DFT results

## InAlF6 in R-3
r2SCAN results
rms displacement along one axis at 298 K (In): 0.079 Å
rms displacement along one axis at 298 K (Al): 0.079 Å
rms displacement along one axis at 298 K (F): 0.108 Å

## CuAuAl₂Te₄ in I4̄, tetragonal
r2SCAN+rVV10 results
volume: 28.3 Å³/atom

## BaMg₃TiN₄ in Cm, monoclinic
r2SCAN results
nearest neighbours (Ti–N): 1.88 Å
nearest neighbours (Mg–N): 2.04 Å
nearest neighbours (Ba–N): 2.84 Å

## AlSiP₃ in Pnma, orthorhombic
r2SCAN results
highest mode slope: 4.0 cm-1/GPa
highest mode Gruneisen parameter: 0.71
least Gruneisen parameter of modes from 50 cm-1: -0.2
bulk modulus: 91 GPa

## Cu₂MgSiSe₃S in Cm, monoclinic
r2SCAN results
nearest neighbours (Si–S): 2.16 Å
nearest neighbours (Cu–S): 2.27 Å
nearest neighbours (Si–Se): 2.29 Å
nearest neighbours (Mg–S): 2.48 Å

## Cu₃AsS₄ in P4̄3m, cubic
r2SCAN results
mean on site force constant (Cu): 76 N/m
mean on site force constant (As): 169 N/m
mean on site force constant (S): 128 N/m

## Sr₆ScGa(BO₃)₆ in R3̄, rhombohedral
r2SCAN results
remark: without LO-TO splitting
top optical phonon: 1320 cm-1

## rhombohedral lithium niobate in R3c, rhombohedral, p-type carriers
r2SCAN with spin–orbit coupling results
Seebeck coefficient at 300 K (doping 1e+18 per cm³): 778 μV/K
Seebeck coefficient at 300 K (doping 1e+19 per cm³): 580 μV/K
Seebeck coefficient at 300 K (doping 1e+20 per cm³): 386 μV/K
Seebeck coefficient at 300 K (doping 1e+21 per cm³): 211 μV/K

## Ba₄SrTe₅ in R3̄m, rhombohedral, at T = 300 K
r2SCAN+rVV10 results
lattice thermal conductivity: 6.1 W/(m K)
isotopically pure lattice thermal conductivity: 6.2 W/(m K)
lattice thermal conductivity in 100 nm grains: 4.4 W/(m K)
lattice thermal diffusivity: 6.2 mm²/s
isochoric heat capacity: 0.97 MJ/(m³ K)
heat capacity weighted anharmonic linewidth percent of frequency: 0.88

## PdSn in Pnma
r2SCAN results
rms displacement along one axis at 0 K (Pd): 0.039 Å
rms displacement along one axis at 0 K (Sn): 0.037 Å

## Ge₂SiS₄ in P2₁/c, monoclinic
r2SCAN+rVV10 and r2SCAN results
strongest infrared line: 511 cm-1
strongest infrared line's intensity: 529 km/mol
total infrared intensity: 2795 km/mol
highest polar longitudinal frequency: 578 cm-1

## titanium monoxide (TiO) in P6̄2m, hexagonal
r2SCAN+U results
percent change of axes for 1 percent of volume (a): 0.33
percent change of axes for 1 percent of volume (c): 0.34

## SiOF₂ in Pnna, orthorhombic, electrons in the conduction band
r2SCAN with spin–orbit coupling results
Seebeck coefficient at 300 K (doping 1e+18 per cm³): -432 μV/K
Seebeck coefficient at 300 K (doping 1e+19 per cm³): -238 μV/K
Seebeck coefficient at 300 K (doping 1e+20 per cm³): -81 μV/K

## HfZr₂Pt₄Sb₄ in I4̄2m, tetragonal
r2SCAN results
electron Frohlich coupling: 0.129
electron polaron binding: 2.9 meV
electron polaron mass: 0.30 m_e
mean longitudinal polar phonon: 23 meV

## MgBeS₂ in I4̄2d, tetragonal, p-type carriers
HSE06 with spin–orbit coupling results
highest power factor over relaxation time (300 K): 18 ×10¹⁰ W/(m K² s)
highest power factor over relaxation time (600 K): 51 ×10¹⁰ W/(m K² s)
highest power factor over relaxation time (900 K): 73 ×10¹⁰ W/(m K² s)

## vanadium monotelluride (VTe) in P4/nmm, tetragonal
r2SCAN+U+rVV10 and PBEsol+U results
static permittivity: 14.6